DFT results

Crystal	Space group	Theory	Result
Y₃PdAl₃Si₂	P6̄2m, #189	PET-OMat-S (machine-learned potential)	G_Hill 62.16 GPa; modulus of elasticity (Hill average) 152.5 GPa; second-order elastic constant C11 157.3 GPa; second-order elastic constant C12 56.34 GPa; second-order elastic constant C13 58.13 GPa; second-order elastic constant C33 178.8 GPa
Cd₂PbS₂Te	P3m1, #156	MS1	calculated minimum direct band gap 0.812 eV